| Formula | Space group | Case | Method | Ionization potential (IP) [eV] |
|---|---|---|---|---|
| ZnCaSrAs₂ | Cmc2₁, No. 36 | (100) surface, 8.5 Å film | PBEsol | 3.8 |
| LuO₂ | C2/m, No. 12 | (010) surface, 7.1 Å film | HSE06 | 5.2 |
| RaO | P6₃/mmc, No. 194 | (112̄0) surface, 11.6 Å film | r²SCAN+SOC | 2.1 |
| Ga₃NP₂ | I4̄m2, No. 119 | (100) surface, 7.3 Å film | SCAN | 5.3 |
| MgK₂H₃F | Immm, No. 71 | (100) surface, 9.9 Å film | PBEsol | 4.1 |
| Na5InO4 | Pmmn | (010) surface, 11.4 Å film | PBEsol | 3.7 |
| Tl₄HgS₂ | P1̄, No. 2 | (100) surface, 15.5 Å film | PBEsol | 4.5 |
| TiZrGe₂O₈ | Cmm2, No. 35 | (010) surface, 9.8 Å film | HSE06 | 8.1 |
| Al₂SrTe₄ | P4/nbm, No. 125 | (100) surface, 12.3 Å film | r2SCAN | 5.8 |
| Pb6STe5 | P-3m1 | (10-10) surface, 11.7 Å film | HSE06 | 4.9 |
| SnAt₂ | - | Al_Sn in a sheet, 1 in 12 | r2SCAN | 4.6 |
| 16H polytype of CdI₂ | P6₃mc, No. 186 | two-dimensional (2D) nanosheet, 1 layer | r²SCAN+D3(BJ) | 6.6 |